Relaxed structures from a DFT study of these cases:
- an O vacancy with added H near the interface of SiO2 on GaN(1-100)
- an O vacancy near the interface of SiO2 on GaN(1-100)

They can include metastable forms and reference structures, such as a clean host or a free molecule. Learned potentials proposed many of the starting structures, and made any amorphous part.

A periodic cell (Ga80H5N80O69Si35, charge +3), relaxed in r2SCAN:
269
Lattice="12.7344 0 0 0 10.3688 0 -0.7418 0.9081 25.2844" pbc="T T T"
N 10.908 4.706 0.414
Ga 10.921 2.733 0.581
N 4.591 4.826 0.637
Ga 10.953 7.936 0.623
Ga 1.408 8.044 0.596
N 10.874 9.891 0.618
N 1.481 10.033 0.6
Ga 1.424 2.796 0.68
N 7.729 4.624 0.712
N 1.415 4.748 0.669
Ga 7.755 8.014 0.691
Ga 4.611 2.873 0.798
Ga 4.562 8.047 0.779
N 4.637 10.004 0.826
Ga 7.748 2.703 0.933
N 7.715 9.976 0.907
Ga 12.537 0.24 1.475
Ga 9.359 5.37 1.538
Ga 12.499 5.429 1.452
N 12.527 2.19 1.572
Ga 6.184 5.427 1.65
Ga 2.988 5.481 1.584
N 9.367 7.316 1.624
N 12.563 7.378 1.585
Ga 9.369 0.211 1.703
Ga 3.004 0.278 1.683
N 3 2.229 1.689
N 9.422 2.158 1.723
N 2.935 7.421 1.675
N 6.17 7.368 1.685
Ga 6.165 0.263 1.829
N 6.132 2.203 1.837
Ga 12.532 2.829 3.401
N 2.999 4.816 3.444
N 9.374 4.781 3.425
N 12.532 4.793 3.352
Ga 9.376 7.981 3.45
Ga 12.554 8.016 3.409
N 12.551 9.979 3.377
Ga 9.394 2.827 3.507
Ga 2.993 2.859 3.494
N 6.181 4.807 3.506
Ga 2.966 8.033 3.492
Ga 6.181 8.008 3.511
N 9.378 9.937 3.524
N 2.991 9.988 3.509
Ga 6.175 2.857 3.599
N 6.173 9.955 3.619
Ga 1.379 5.441 4.316
Ga 10.971 5.432 4.323
Ga 7.797 0.239 4.442
Ga 10.987 0.234 4.366
Ga 1.376 0.259 4.355
Ga 4.566 0.257 4.449
N 1.38 2.216 4.387
N 10.984 2.189 4.415
Ga 7.798 5.435 4.381
Ga 4.579 5.454 4.384
N 1.379 7.39 4.425
N 4.563 7.397 4.439
N 7.789 7.378 4.425
N 10.984 7.379 4.398
N 4.562 2.211 4.47
N 7.8 2.198 4.458
Ga 1.393 2.849 6.203
Ga 10.96 2.841 6.221
N 1.404 4.809 6.21
N 7.801 4.806 6.248
N 10.967 4.799 6.205
Ga 1.403 8.041 6.239
Ga 7.793 8.033 6.244
Ga 10.978 8.032 6.219
N 1.4 9.992 6.228
N 10.978 9.983 6.238
Ga 4.59 2.854 6.266
Ga 7.796 2.852 6.263
N 4.605 4.81 6.253
Ga 4.587 8.043 6.258
N 4.578 9.989 6.292
N 7.789 9.983 6.289
Ga 9.396 5.449 7.147
Ga -0.197 5.454 7.09
Ga 3.009 5.461 7.085
Ga 6.212 5.458 7.142
Ga -0.177 10.624 7.143
Ga 2.98 0.262 7.152
Ga 6.186 0.265 7.162
Ga 9.389 0.262 7.157
N -0.188 2.211 7.158
N 2.979 2.219 7.164
N 6.194 2.223 7.188
N 9.382 2.218 7.204
N -0.163 7.397 7.224
N 2.984 7.404 7.231
N 6.183 7.406 7.186
N 9.399 7.399 7.173
Ga -0.217 2.848 8.952
Ga 3.009 2.85 8.96
Ga 6.211 2.88 8.994
Ga 9.36 2.87 9.021
N -0.177 4.81 9.015
N 3.029 4.815 9.008
N 6.227 4.835 9.013
N 9.425 4.821 9.016
Ga -0.178 8.06 9.046
Ga 6.204 8.064 9
Ga 9.401 8.059 8.982
N -0.166 9.997 9.014
N 2.995 10.007 9.021
N 6.18 10.009 9.012
N 9.38 10.012 9.017
Ga 3.031 8.072 9.056
Ga 1.424 5.574 9.601
N 1.386 2.228 9.857
N 4.599 2.233 9.895
N 10.962 2.232 9.95
Ga 4.646 5.497 9.875
Ga 7.842 5.463 9.921
N 7.81 7.416 9.894
Ga 1.416 10.591 9.942
Ga 4.597 10.638 9.924
Ga 10.97 10.636 9.918
Ga 7.767 10.677 9.902
N 7.761 2.264 10.003
Ga 10.981 5.465 9.977
N 4.602 7.437 10.014
N 10.991 7.406 9.973
N 1.451 7.389 10.132
Ga 1.358 2.767 11.625
Ga 4.591 2.859 11.68
Ga 10.927 2.904 11.744
N 4.665 4.843 11.725
Ga 7.836 8.123 11.666
N 10.976 9.984 11.749
N 7.74 10.072 11.728
N 7.897 4.838 11.779
N 11.061 4.844 11.845
Ga 10.986 8.031 11.787
Ga 4.683 8.137 11.84
N 1.426 9.964 11.793
N 4.583 10.048 11.776
Ga 7.725 2.906 11.857
Ga 1.432 8.052 12.038
N 2.946 2.174 12.514
N -0.174 2.165 12.643
Ga 6.312 5.508 12.625
Ga 3.217 5.628 12.607
N 6.312 7.438 12.64
Ga 9.359 10.644 12.626
N 9.358 2.214 12.672
N 9.37 7.472 12.688
Ga -0.191 10.534 12.714
N 1.719 4.489 12.81
Ga 3.01 10.599 12.792
Ga 6.17 10.654 12.763
N 6.045 2.278 12.872
Ga 9.419 5.489 12.85
N -0.181 7.334 12.941
Ga -0.178 5.399 13.008
N 3.173 7.447 13.121
H 9.397 2.505 13.652
Si 2.613 3.237 13.797
Si -0.245 2.792 14.236
O 6.325 4.634 14.205
O 9.22 9.837 14.224
Si 6.418 8.045 14.309
Si 9.268 8.241 14.299
O -0.125 9.635 14.301
O 6.102 9.613 14.26
H 2.923 10.376 14.293
Si 5.652 3.211 14.379
O 12.217 4.331 14.44
O 3.988 3.582 14.512
O 9.52 5.062 14.608
Si 12.208 8.107 14.553
O 1.422 2.603 14.847
Si 3.67 7.469 14.924
O 7.875 7.672 14.926
O 11.566 1.788 15.046
O 5.255 7.132 14.974
O 10.663 7.811 14.973
O 5.966 2.379 15.705
O 2.915 6.272 15.731
O 0.236 7.327 15.724
O 3.592 8.876 15.712
H 1.392 2.515 15.844
Si 9.356 4.626 16.156
O 7.932 3.895 16.281
Si 11.294 2.168 16.619
O 10.486 3.535 16.607
Si 7.066 2.702 16.883
O 7.962 1.379 17.068
O 0.098 2.377 17.163
O 10.553 0.954 17.334
O 9.416 5.744 17.306
Si 3.829 9.072 17.337
Si 2.781 6.257 17.407
Si 0.074 7.44 17.364
O 0.332 9.013 17.639
O 2.702 10.183 17.698
O 1.232 6.408 17.84
O 3.596 7.561 17.898
O 5.226 9.53 18.007
Si 9.123 1.025 18.128
O 3.385 4.914 18.051
O 11.426 7.077 18.064
O 6.404 3.146 18.268
Si 10.04 6.447 18.626
Si 1.372 9.819 18.566
Si 0.415 2.321 18.795
O 8.846 9.981 18.765
O 1.657 3.265 19.044
O 8.92 7.483 19.127
O 0.733 0.792 19.165
O 9.266 2.208 19.23
Si 3.074 3.942 19.338
O 4.187 2.796 19.49
O 11.827 2.852 19.515
Si 5.776 2.539 19.634
Si 5.596 9.804 19.602
O 6.08 0.968 19.724
O 1.837 8.796 19.691
Si 8.482 8.849 19.848
O 10.403 5.554 19.939
O 6.865 8.895 20.077
Si 10.499 2.335 20.298
O 4.248 9.624 20.499
O 2.977 4.744 20.724
O 10.832 0.857 20.816
O 6.421 3.233 20.943
Si 2.922 8.747 20.884
O 3.458 7.258 21.015
O 8.14 5.241 21.167
O 5.436 5.622 21.193
O 9.384 9.073 21.188
Si 9.743 5.012 21.33
O 10.091 3.424 21.407
Si 3.861 5.817 21.536
Si 6.689 4.681 21.613
O 12.041 8.997 21.748
Si 10.681 9.901 21.739
O 2.033 9.168 22.143
O 10.329 5.693 22.712
Si 0.548 9.3 22.787
O 3.485 5.71 23.119
O 0.304 10.889 23.115
O 6.706 4.672 23.23
O 10.522 10.467 23.236
O 2.64 0.881 23.841
O 8.219 11.033 23.82
O 8.279 6.622 23.947
O 5.438 11.058 23.887
Si 9.885 6.455 24.088
O 5.623 6.824 24.122
O 0.524 8.435 24.148
Si 9.754 1.047 24.256
Si 1.108 1.291 24.253
Si 6.907 5.879 24.269
O 10.46 7.916 24.343
O 10.093 2.613 24.351
O 0.81 2.857 24.366
Si 4.035 6.591 24.356
Si 6.87 1.159 24.542
Si 4.042 1.295 24.494
O 4.091 2.89 24.543
O 3.446 8.064 24.513
H 7.052 8.716 24.47
O 6.966 2.729 24.67
H 0.708 5.991 24.986

A periodic cell (Ga80H5N80O69Si35, charge +2, net moment 1 μB), relaxed in r2SCAN:
269
Lattice="12.7344 0 0 0 10.3688 0 -0.7418 0.9081 25.2844" pbc="T T T"
N 10.904 4.702 0.438
Ga 10.912 2.729 0.601
N 4.583 4.825 0.631
Ga 10.944 7.937 0.647
Ga 1.4 8.046 0.59
N 10.857 9.891 0.649
N 1.464 10.037 0.599
Ga 1.411 2.796 0.694
N 7.725 4.615 0.715
N 1.404 4.748 0.675
Ga 7.745 8.008 0.697
Ga 4.599 2.871 0.804
Ga 4.554 8.043 0.778
N 4.624 10.001 0.828
Ga 7.736 2.697 0.949
N 7.702 9.972 0.912
Ga 12.526 0.239 1.494
Ga 12.494 5.428 1.475
N 12.518 2.188 1.583
Ga 9.349 5.365 1.557
Ga 2.978 5.479 1.589
N 9.354 7.311 1.63
N 12.561 7.38 1.589
Ga 9.35 0.21 1.723
Ga 2.99 0.276 1.689
N 2.988 2.227 1.693
N 9.41 2.154 1.734
Ga 6.173 5.421 1.655
N 2.926 7.42 1.666
N 6.16 7.363 1.684
Ga 6.15 0.259 1.836
N 6.117 2.199 1.842
Ga 12.519 2.827 3.417
N 2.98 4.812 3.441
N 9.357 4.777 3.435
N 12.517 4.79 3.361
Ga 12.542 8.012 3.419
N 12.535 9.975 3.384
Ga 9.378 2.825 3.523
Ga 2.975 2.856 3.503
N 6.157 4.801 3.504
Ga 2.949 8.026 3.492
Ga 6.161 8 3.515
Ga 9.359 7.975 3.461
N 9.358 9.931 3.534
N 2.972 9.982 3.507
Ga 6.154 2.853 3.609
N 6.152 9.948 3.619
Ga 1.364 5.434 4.338
Ga 10.957 5.426 4.344
Ga 7.776 0.233 4.447
Ga 10.97 0.23 4.376
Ga 1.361 0.255 4.368
N 1.365 2.21 4.393
N 10.969 2.186 4.422
Ga 4.553 5.446 4.4
Ga 7.773 5.427 4.387
N 1.365 7.385 4.421
N 4.545 7.391 4.432
N 7.769 7.371 4.423
N 10.967 7.375 4.395
Ga 4.545 0.251 4.455
N 4.542 2.205 4.473
N 7.78 2.191 4.459
Ga 1.373 2.847 6.218
Ga 10.948 2.842 6.234
N 1.379 4.802 6.209
N 7.764 4.796 6.244
N 10.95 4.798 6.213
Ga 1.38 8.027 6.245
Ga 7.764 8.021 6.247
Ga 10.963 8.02 6.225
N 1.377 9.984 6.229
N 10.957 9.974 6.235
Ga 7.771 2.843 6.269
Ga 4.559 2.852 6.276
N 4.564 4.805 6.256
Ga 4.553 8.026 6.261
N 4.552 9.977 6.29
N 7.766 9.971 6.284
Ga -0.202 5.442 7.141
Ga 2.962 5.445 7.146
Ga 9.364 5.438 7.136
Ga -0.201 10.621 7.147
Ga 9.368 10.621 7.15
N -0.207 2.206 7.17
N 2.958 2.207 7.171
N 6.169 2.209 7.186
N 9.362 2.207 7.195
Ga 6.168 5.441 7.151
N -0.191 7.393 7.213
N 2.96 7.398 7.219
N 6.156 7.39 7.176
N 9.372 7.389 7.162
Ga 2.956 10.622 7.16
Ga 6.162 10.622 7.152
Ga -0.218 2.863 8.973
Ga 2.972 2.856 8.975
Ga 6.175 2.866 8.996
Ga 9.343 2.859 9.014
N -0.199 4.818 9.012
N 2.97 4.81 9.006
N 6.173 4.816 9.017
N 9.36 4.808 8.996
Ga -0.175 8.031 9.046
Ga 6.154 8.029 8.997
Ga 9.373 8.045 8.974
N -0.204 9.982 9.005
N 2.967 9.989 9.025
N 6.163 9.981 8.994
N 9.356 9.998 9.002
Ga 2.966 8.035 9.057
N 1.372 2.2 9.883
N 4.577 2.207 9.904
N 10.939 2.229 9.947
Ga 7.78 5.44 9.912
Ga 10.936 5.45 9.912
Ga 1.396 5.474 9.925
Ga 4.564 5.455 9.91
N 7.775 7.391 9.877
Ga 1.366 10.612 9.903
Ga 4.587 10.622 9.876
Ga 10.944 10.64 9.9
Ga 7.747 10.656 9.877
N 7.744 2.241 9.982
N 4.562 7.406 9.993
N 10.955 7.4 9.957
N 1.405 7.419 10.097
Ga 1.363 2.909 11.639
Ga 7.771 8.081 11.646
Ga 4.584 2.884 11.689
N 4.585 4.817 11.749
N 7.725 10.026 11.694
N 10.951 10.002 11.736
Ga 7.717 2.87 11.829
Ga 10.929 2.886 11.754
N 1.382 4.843 11.771
N 7.812 4.814 11.798
N 10.914 4.84 11.79
Ga 4.591 8.01 11.839
Ga 10.959 8.057 11.758
N 1.364 9.947 11.803
N 4.596 9.968 11.752
Ga 1.424 8.003 12.006
Ga 2.987 10.63 12.406
N 2.944 2.181 12.492
N -0.168 2.215 12.639
N 6.263 7.381 12.632
Ga 9.329 10.628 12.598
N 9.344 2.194 12.665
Ga 6.186 5.437 12.66
Ga -0.203 5.461 12.679
Ga 9.356 5.511 12.717
N 9.327 7.46 12.67
Ga -0.236 10.605 12.718
Ga 6.181 10.6 12.729
N 6.084 2.203 12.811
Ga 3.001 5.35 12.842
N -0.248 7.39 12.903
N 3.095 7.451 13.068
H 9.374 2.452 13.654
Si 2.907 2.209 14.223
Si -0.027 2.901 14.231
O -0.398 4.475 14.244
O 6.304 4.518 14.234
O 6.091 9.579 14.237
O 9.15 9.823 14.2
Si 6.364 8.001 14.286
Si 9.213 8.231 14.278
O -0.217 9.687 14.296
Si 5.776 3.022 14.374
H 3.043 0.72 14.527
Si 12.153 8.14 14.516
H 10.854 4.849 14.598
O 4.166 3.043 14.71
O 9.857 5.014 14.708
O 1.496 2.718 14.768
Si 3.584 7.492 14.825
O 7.833 7.616 14.902
O 5.176 7.13 14.955
O 10.609 7.804 14.951
O 11.666 2.027 15.081
O 6.319 2.149 15.597
O 3.538 8.94 15.595
O 2.805 6.353 15.686
O 0.186 7.439 15.733
O 8.218 3.678 16.178
Si 9.52 4.566 16.336
Si 11.485 2.234 16.68
Si 7.25 2.573 16.845
O 10.78 3.688 16.809
O 8.04 1.234 17.207
Si 3.797 9.106 17.234
O 10.638 1.013 17.265
O 0.207 2.315 17.338
Si 2.725 6.311 17.339
O 9.313 5.708 17.421
Si 0.028 7.505 17.366
O 2.65 10.179 17.638
O 1.194 6.484 17.835
O 3.601 7.594 17.801
O 0.253 9.057 17.753
O 5.19 9.591 17.92
O 3.32 4.961 17.972
O 11.36 7.081 18.008
O 6.532 3.195 18.135
Si 9.296 0.996 18.174
Si 1.393 9.81 18.607
Si 10.03 6.463 18.686
O 9.134 9.949 18.847
Si 0.523 2.288 18.937
O 9.413 2.225 19.229
O 1.756 3.237 19.2
O 8.899 7.473 19.201
O 0.843 0.759 19.338
Si 3.119 4.047 19.309
O 4.322 2.997 19.447
Si 5.886 2.646 19.529
Si 5.603 9.901 19.497
O 6.101 1.06 19.596
O 11.963 2.833 19.712
O 1.941 8.736 19.657
Si 8.524 8.88 19.881
O 10.471 5.586 19.982
O 6.9 9.022 19.972
Si 10.574 2.346 20.378
O 4.276 9.751 20.435
O 3.016 4.934 20.643
O 6.582 3.289 20.84
O 10.807 0.86 20.916
Si 2.998 8.821 20.874
O 3.663 7.404 21.133
O 8.206 5.321 21.192
O 5.501 5.628 21.189
O 9.361 9.06 21.272
O 10.099 3.45 21.445
Si 9.797 5.043 21.369
Si 3.938 5.896 21.535
Si 6.765 4.707 21.597
O 12.043 8.997 21.763
Si 10.673 9.885 21.805
O 2.046 9.245 22.09
O 10.382 5.705 22.754
Si 0.573 9.33 22.77
O 3.514 5.709 23.101
O 0.298 10.913 23.104
O 6.759 4.657 23.213
O 10.53 10.427 23.312
O 2.627 0.889 23.849
O 8.214 11.039 23.829
O 5.429 11.06 23.89
O 8.295 6.615 23.959
Si 9.899 6.455 24.124
O 5.638 6.797 24.111
O 0.572 8.46 24.128
Si 9.746 1.04 24.29
Si 1.094 1.302 24.259
Si 6.925 5.86 24.27
O 10.09 2.606 24.368
O 0.797 2.867 24.372
Si 4.046 6.586 24.352
O 10.475 7.915 24.371
Si 4.032 1.296 24.502
O 4.083 2.891 24.547
O 3.471 8.064 24.501
H 7.044 8.714 24.474
Si 6.861 1.158 24.552
O 6.949 2.729 24.681
H 0.692 5.987 24.99

A periodic cell (Ga80H5N80O69Si35, charge +2, net moment 1 μB), relaxed in r2SCAN:
269
Lattice="12.7344 0 0 0 10.3688 0 -0.7418 0.9081 25.2844" pbc="T T T"
N 10.893 4.709 0.426
Ga 10.905 2.734 0.597
N 4.571 4.838 0.629
Ga 1.393 8.042 0.599
N 10.853 9.893 0.643
N 1.462 10.032 0.601
Ga 1.405 2.795 0.687
N 7.712 4.624 0.72
N 1.396 4.747 0.675
Ga 10.935 7.94 0.651
Ga 7.738 8.018 0.701
Ga 4.592 2.881 0.802
Ga 4.547 8.059 0.8
N 4.62 10.013 0.833
Ga 7.731 2.705 0.947
N 7.697 9.984 0.914
Ga 12.521 0.239 1.491
Ga 12.484 5.426 1.472
N 12.511 2.189 1.58
Ga 9.341 5.369 1.556
Ga 2.968 5.48 1.595
N 9.346 7.315 1.634
N 12.551 7.378 1.592
Ga 9.348 0.214 1.721
Ga 2.984 0.281 1.692
N 2.981 2.232 1.692
N 9.405 2.159 1.732
Ga 6.162 5.429 1.659
N 2.918 7.421 1.678
N 6.155 7.371 1.692
Ga 6.146 0.268 1.839
N 6.111 2.208 1.84
Ga 12.514 2.824 3.415
N 2.974 4.811 3.446
N 9.352 4.777 3.435
N 12.511 4.787 3.361
Ga 12.536 8.009 3.422
N 12.531 9.973 3.382
Ga 9.375 2.824 3.522
Ga 2.969 2.855 3.504
N 6.151 4.803 3.509
Ga 2.942 8.025 3.501
Ga 6.158 8.002 3.523
Ga 9.355 7.974 3.465
N 9.355 9.931 3.532
N 2.968 9.982 3.509
Ga 6.149 2.854 3.609
N 6.149 9.951 3.621
Ga 1.357 5.43 4.342
Ga 10.952 5.422 4.347
Ga 7.774 0.231 4.448
Ga 10.967 0.226 4.376
Ga 1.355 0.251 4.37
N 1.36 2.207 4.394
N 10.965 2.182 4.422
Ga 4.547 5.445 4.406
Ga 7.769 5.425 4.391
N 1.359 7.381 4.426
N 4.54 7.389 4.438
N 7.765 7.369 4.428
N 10.962 7.371 4.398
Ga 4.54 0.249 4.458
N 4.538 2.203 4.473
N 7.777 2.19 4.459
Ga 1.368 2.839 6.219
Ga 10.946 2.835 6.235
N 1.376 4.794 6.214
N 7.763 4.791 6.25
N 10.948 4.79 6.216
Ga 10.961 8.012 6.228
N 1.374 9.976 6.23
N 10.956 9.966 6.235
Ga 4.556 2.846 6.277
Ga 7.771 2.837 6.27
N 4.561 4.798 6.261
Ga 1.376 8.019 6.25
Ga 4.55 8.02 6.267
Ga 7.763 8.014 6.252
N 4.55 9.971 6.291
N 7.766 9.965 6.285
Ga 9.364 5.429 7.145
N -0.21 2.196 7.171
N 2.956 2.198 7.171
N 6.167 2.201 7.186
N 9.36 2.198 7.197
Ga -0.205 5.432 7.15
Ga 2.959 5.436 7.152
Ga 6.166 5.434 7.155
N -0.194 7.383 7.217
N 2.957 7.388 7.224
N 6.153 7.382 7.181
N 9.37 7.38 7.165
Ga -0.204 10.611 7.151
Ga 2.952 10.613 7.161
Ga 6.161 10.613 7.15
Ga 9.37 10.612 7.152
Ga -0.221 2.849 8.977
Ga 2.964 2.842 8.975
Ga 9.352 2.847 9.017
Ga 6.176 2.857 8.994
N -0.199 4.803 9.017
N 2.97 4.796 9.016
N 6.172 4.806 9.025
N 9.365 4.795 9.006
Ga 6.154 8.016 9.002
Ga 9.379 8.029 8.978
N -0.204 9.967 9.007
N 2.965 9.975 9.024
N 6.164 9.969 8.993
N 9.36 9.984 9.004
Ga -0.177 8.015 9.052
Ga 2.961 8.021 9.062
N 1.371 2.184 9.883
N 4.579 2.195 9.901
Ga 4.561 5.44 9.913
Ga 7.786 5.426 9.917
Ga 10.942 5.43 9.941
Ga 1.39 5.459 9.939
N 7.775 7.376 9.877
Ga 1.364 10.595 9.91
Ga 4.585 10.607 9.868
Ga 7.752 10.642 9.87
Ga 10.948 10.625 9.91
N 7.743 2.228 9.98
N 10.939 2.212 9.953
N 4.561 7.388 10.001
N 10.956 7.382 9.961
N 1.405 7.403 10.1
Ga 1.348 2.899 11.639
Ga 7.798 8.072 11.642
Ga 4.567 2.867 11.677
N 4.597 9.951 11.74
N 7.735 10.018 11.688
N 10.957 9.978 11.742
Ga 7.743 2.86 11.816
Ga 10.941 2.871 11.768
N 1.381 4.832 11.778
N 4.593 4.798 11.781
N 7.809 4.799 11.81
N 10.917 4.815 11.804
Ga 4.579 7.997 11.842
Ga 10.962 8.029 11.768
N 1.368 9.915 11.801
Ga 1.409 7.97 12.014
Ga 2.986 10.591 12.413
N 2.939 2.164 12.476
N -0.16 2.174 12.637
Ga 6.201 5.461 12.587
N 6.269 7.385 12.629
Ga 9.342 10.61 12.608
N 9.346 2.175 12.668
N 9.329 7.457 12.665
Ga -0.229 10.572 12.73
Ga 6.186 10.564 12.696
N 6.079 2.181 12.815
Ga -0.222 5.404 12.753
Ga 9.377 5.484 12.796
Ga 2.975 5.33 12.862
N -0.25 7.348 12.908
N 3.102 7.426 13.094
H 9.398 2.452 13.65
Si 2.887 2.101 14.193
O 6.076 9.582 14.23
O 9.137 9.808 14.205
Si -0.013 2.833 14.25
O -0.219 4.409 14.281
O 6.236 4.459 14.288
Si 6.373 8.009 14.284
Si 9.223 8.212 14.275
O -0.175 9.636 14.298
H 3.104 0.584 14.392
Si 5.725 2.864 14.376
Si 12.165 8.094 14.521
O 9.462 5.1 14.583
O 4.144 2.919 14.738
O 1.482 2.46 14.818
Si 3.611 7.475 14.848
O 7.828 7.623 14.908
O 11.628 1.957 15.043
H 6.876 4.641 15.05
O 5.208 7.102 14.953
O 10.616 7.804 14.959
O 6.354 2.156 15.639
O 3.594 8.933 15.6
O 0.191 7.353 15.722
O 2.869 6.35 15.754
Si 9.342 4.717 16.139
O 7.811 4.116 16.262
Si 11.328 2.284 16.601
O 10.307 3.514 16.584
Si 7.223 2.727 16.893
O 8.236 1.526 17.093
Si 3.834 9.155 17.235
O -0.013 2.721 17.265
O 9.464 5.814 17.298
O 10.733 1.003 17.367
Si 2.779 6.352 17.41
Si 0.079 7.517 17.352
O 0.337 9.096 17.584
O 2.71 10.271 17.581
O 1.242 6.515 17.875
O 3.606 7.672 17.852
O 5.223 9.631 17.938
O 3.429 5.047 18.088
O 11.449 7.16 18.103
Si 9.331 1.085 18.182
O 6.463 3.141 18.224
Si 1.382 9.94 18.469
Si 10.073 6.505 18.639
Si 0.423 2.478 18.811
O 8.947 10.047 18.779
O 0.745 0.918 19.038
O 1.696 3.373 19.066
O 8.939 7.533 19.125
O 9.424 2.266 19.282
Si 3.12 4.013 19.319
O 4.218 2.84 19.379
Si 5.602 9.854 19.542
Si 5.79 2.583 19.595
O 1.845 8.951 19.63
O 6.086 1.015 19.723
O 11.96 2.943 19.767
Si 8.514 8.91 19.833
O 10.405 5.586 19.944
O 6.89 8.959 19.994
Si 10.593 2.392 20.416
O 4.275 9.632 20.46
O 3.085 4.723 20.755
Si 2.915 8.79 20.818
O 10.87 0.892 20.905
O 6.399 3.332 20.888
O 3.392 7.271 20.902
O 8.149 5.302 21.173
O 5.474 5.758 21.212
O 9.383 9.114 21.198
Si 9.75 5.061 21.347
O 10.08 3.477 21.485
Si 3.881 5.889 21.516
Si 6.689 4.757 21.603
O 12.037 8.988 21.765
Si 10.69 9.911 21.78
O 2.038 9.161 22.107
O 10.338 5.753 22.719
Si 0.565 9.296 22.78
O 3.479 5.798 23.092
O 0.307 10.883 23.107
O 6.697 4.689 23.219
O 10.518 10.445 23.287
O 2.627 0.882 23.846
O 8.207 11.044 23.829
O 5.426 11.071 23.893
O 8.27 6.624 23.96
Si 9.877 6.471 24.111
O 5.622 6.836 24.137
O 0.548 8.435 24.144
Si 9.741 1.044 24.282
Si 1.094 1.289 24.258
Si 6.898 5.881 24.28
O 10.087 2.609 24.367
O 0.79 2.854 24.369
Si 4.029 6.626 24.361
O 10.449 7.931 24.368
Si 4.027 1.302 24.503
O 4.07 2.898 24.545
O 3.457 8.103 24.518
H 7.046 8.73 24.479
Si 6.857 1.17 24.552
O 6.95 2.742 24.674
H 0.686 5.993 24.993
